rev-vdW-DF2 run on monoclinic InIBr2Cl2 (space group C2/m) finished: net magnetization = 0.00 μ_B/atom
r²SCAN+rVV10 run on tetragonal YSe2 (yttrium diselenide) (space group P4/nmm) finished: formation energy from the elements = -1.83 eV per atom